Simulation summary

At the r2SCAN+rVV10 level, monoclinic La4AuAsS2 (#10) shows an average Bader volume per La atom of 23.0 Å³, an average Bader volume per Au atom of 35.4 Å³, an average Bader volume per As atom of 34.4 Å³ and an average Bader volume per S atom of 28.8 Å³.
At the DFT-r2SCAN level, hexagonal SrRh3Cu2 (#191) shows a shortest Rh–Cu bond length of 2.56 angstrom and a shortest Sr–Cu bond length of 3.07 angstrom.
According to r2SCAN+U, tetragonal MgMn6SiO12 (#142) has an energy separation between the spin-up and spin-down valence band maxima of 1.50 eV and a conduction band edge splitting ΔE_c between spin channels of 1.78 eV.
According to DFT-r2SCAN, monoclinic Zr2Co2Ge2C (#12) has a net magnetization of 0.3 Bohr magnetons per atom.